Simulation summary

B2GP-PLYP-D3(BJ)//ωB97X-D3(BJ) run on gas-phase dissociation NbCl5(NHMe2) → NbCl4(NHMe2) + Cl (remark: not checked against measurements) finished: bond dissociation energy (BDE) at 0 K = 3.02 eV
PBE0-D3(BJ)//ωB97X-D3(BJ) run on the gas-phase dissociation Cu(MeCp)2 → Cu(MeCp) + MeCp (remark: not checked against measurements) finished: bond dissociation energy (BDE) at 0 K = 2.21 eV
CCSD(T)//ωB97X-D3(BJ) run on reaction FeI2(CO)2(g) → FeI2(CO)(g) + CO(g) (remark: not checked against measurements; a ground state's spin is unsure) finished: bond dissociation energy (BDE) at 0 K = 0.65 eV
ωB97M-V//ωB97X-D3(BJ) run on the gas-phase dissociation Pt(CO)2(py) → Pt(CO)(py) + CO, py: pyridine (remark: not checked against measurements) finished: bond dissociation energy (BDE) at 0 K = 0.57 eV
ωB97M-V//ωB97X-D3(BJ) run on gas-phase dissociation VH(vinyl)3 → VH(vinyl)2 + C2H3 (remark: not checked against measurements) finished: bond dissociation energy (BDE) at 0 K = 2.04 eV
ωB97M-V//ωB97X-D3(BJ) run on gas-phase dissociation ScCp2Br → ScCpBr + Cp (remark: not checked against measurements) finished: bond dissociation energy (BDE) at 0 K = 4.09 eV
B2GP-PLYP-D3(BJ)//ωB97X-D3(BJ) run on gas-phase dissociation SeH(OSiMe3) → Se(OSiMe3) + H (remark: not checked against measurements) finished: bond dissociation energy (BDE) at 0 K = 2.86 eV
PBE0-D3(BJ)//ωB97X-D3(BJ) run on gas-phase dissociation AlMe2(hmds) → AlMe(hmds) + CH3, hmds: bis(trimethylsilyl)amido (remark: not checked against measurements) finished: bond dissociation energy (BDE) at 0 K = 3.47 eV
ωB97M-V//ωB97X-D3(BJ) run on gas-phase dissociation Sc(OH)(OEt)2 → Sc(OEt)2 + OH (remark: not checked against measurements) finished: bond dissociation energy (BDE) at 0 K = 5.40 eV
PBE0-D3(BJ)//ωB97X-D3(BJ) run on the gas-phase dissociation Fe(acac)3 → Fe(acac)2 + acac, acac: acetylacetonato (remark: not checked against measurements) finished: bond dissociation energy (BDE) at 0 K = 2.08 eV
CCSD(T)//ωB97X-D3(BJ) run on the gas-phase dissociation TaClBr4 → TaBr4 + Cl (remark: not checked against measurements) finished: bond dissociation energy (BDE) at 0 K = 3.48 eV
ωB97M-V//ωB97X-D3(BJ) run on gas-phase dissociation Si(GeH3)(NMe2)3 → Si(GeH3)(NMe2)2 + NMe2 (remark: not checked against measurements) finished: bond dissociation energy (BDE) at 0 K = 4.05 eV
PBE0-D3(BJ)//ωB97X-D3(BJ) run on gas-phase loss of an Cl atom from SbCl3(py), giving SbCl2(py), py: pyridine (remark: not checked against measurements) finished: bond dissociation energy (BDE) at 0 K = 3.45 eV
r²SCAN-D4//ωB97X-D3(BJ) run on the gas-phase dissociation Nb(SiMe3)Cl4 → Nb(SiMe3)Cl3 + Cl (remark: not checked against measurements) finished: bond dissociation energy (BDE) at 0 K = 3.52 eV
r²SCAN-D4//ωB97X-D3(BJ) run on the gas-phase dissociation Hf(OMe)4(py) → Hf(OMe)4 + pyridine, py: pyridine (remark: not checked against measurements) finished: bond dissociation energy (BDE) at 0 K = 0.67 eV
ωB97M-V//ωB97X-D3(BJ) run on the gas-phase dissociation Cu(acac)(thf) → Cu(thf) + acac, acac: acetylacetonato, thf: tetrahydrofuran (remark: not checked against measurements) finished: bond dissociation energy (BDE) at 0 K = 3.99 eV
B2GP-PLYP-D3(BJ)//ωB97X-D3(BJ) run on gas-phase dissociation Sn(Me-amd)2 → Sn(Me-amd) + Me-amd, Me-amd: N,N'-dimethylacetamidinato (remark: not checked against measurements) finished: bond dissociation energy (BDE) at 0 K = 3.26 eV
ωB97M-V//ωB97X-D3(BJ) run on the gas-phase dissociation Te(tBu)Cl → TeCl + tBu (remark: not checked against measurements) finished: bond dissociation energy (BDE) at 0 K = 2.05 eV
PBE0-D3(BJ)//ωB97X-D3(BJ) run on gas-phase dissociation BMe2(hfac) → BMe2 + hfac, hfac: hexafluoroacetylacetonato (remark: not checked against measurements) finished: bond dissociation energy (BDE) at 0 K = 5.51 eV
r²SCAN-D4//ωB97X-D3(BJ) run on gas-phase Mg(OH)(N,N'-dimethylacetamidinato) → Mg(OH) + N,N'-dimethylacetamidinato, Me-amd: N,N'-dimethylacetamidinato (remark: not checked against measurements) finished: bond dissociation energy (BDE) at 0 K = 4.07 eV
ωB97M-V//ωB97X-D3(BJ) run on gas-phase dissociation NbF5(SMe2) → NbF4(SMe2) + F (remark: not checked against measurements) finished: bond dissociation energy (BDE) at 0 K = 5.29 eV
r²SCAN-D4//ωB97X-D3(BJ) run on the gas-phase dissociation La(NH2)(OiPr)2 → La(NH2)(OiPr) + OiPr (remark: not checked against measurements) finished: bond dissociation energy (BDE) at 0 K = 4.51 eV
r²SCAN-D4//ωB97X-D3(BJ) run on gas-phase dissociation La(OEt)3 → La(OEt)2 + OEt (remark: not checked against measurements; a structure keeps a stray imaginary mode) finished: bond dissociation energy (BDE) at 0 K = 4.33 eV
B2GP-PLYP-D3(BJ)//ωB97X-D3(BJ) run on gas-phase dissociation MoCl5(OSiMe3) → MoCl5 + OSiMe3 (remark: not checked against measurements) finished: bond dissociation energy (BDE) at 0 K = 3.03 eV